La2Ag5Al in R-3m by PET-OMat-S (machine-learned potential) (remark: without LO-TO splitting) -> highest zone-center phonon frequency 186 cm⁻¹
Pb5SSe4 in I4/mmm by DFT-PBE (remark: without LO-TO splitting) -> highest zone-center phonon frequency 177 cm⁻¹
RuIr3O8 in R-3 by MACE-MPA-0 (machine-learned potential) (remark: without LO-TO splitting) -> highest zone-center phonon frequency 558 cm⁻¹
SrPbCl4 in R-3m, +3% uniaxial strain along [11-20] by DFT-PBE (remark: without LO-TO splitting) -> highest zone-center phonon frequency 173 cm⁻¹
rhombohedral GeTe, +2% biaxial strain in the (0001) plane by DFT-PBEsol (remark: without LO-TO splitting) -> highest zone-center phonon frequency 107 cm⁻¹ [measured: unstrained GeTe (rhombohedral, R3m): highest zone-centre phonon 123 cm⁻¹ (A1 mode, Raman)]
Na2CoAlO4 in C2/m by PET-MAD-S 1.6 (machine-learned potential) (remark: without LO-TO splitting) -> highest zone-center phonon frequency 617 cm⁻¹
SnZnSe2 in P4/mmm by DFT-PBE (remark: without LO-TO splitting) -> highest zone-center phonon frequency 126 cm⁻¹
CdZn2Te3 in P3m1, +2% uniaxial strain along [1-100], other dimensions held by DFT-PBE (remark: without LO-TO splitting) -> highest zone-center phonon frequency 173 cm⁻¹